ordered Cs0.5K0.25Rb0.25Mg0.5Cd0.5Sb (space group Fmm2) by SCAN => electron effective mass 0.14 electron masses
Zn3Cd2HgTe6 (space group Cm) by GGA-PBEsol => electron effective mass 0.05 electron masses
HfSSe (space group C2/c), atomically thin sheet, layer count 2 by rMS-RPBEl (remark: doubtful) => electron effective mass 0.41 electron masses
HRhS2 (space group Pmn2_1), atomically thin sheet, layer count 3 by TM => electron effective mass 0.25 electron masses